Simulation summary

According to HSE12s, SrZr2Pt2 in I4/mmm, #139 has a density of states N(E) averaged over approximately E_F ± 0.2 eV of 0.476 states/eV per atom.
At the HSE level, LaNbO4 in Cmc21 shows a formation enthalpy of -3.24 eV per atom.
At the BEEF-vdW level, SnSb2Te4 in R-3m, #166 (-2.4% equibiaxial strain in (0001)) shows a strain energy per atom of 7.976 meV atom⁻¹ and a mean in-plane stress (negative in compression) of -1.573 GPa.
At the GGA-PBEsol level, GdAuF6 in R-3, #148 shows an elastic stiffness c44 of 19.42 GPa, a maximum site-projected spin moment of 6.784 μ_B, a ν (Hill average) of -0.032, a v_L (polycrystal) of 2.010 km s⁻¹, a speed of sound (shear waves, polycrystal) of 1.443 km s⁻¹ and a Debye temperature from elastic wave velocities of 176.9 K.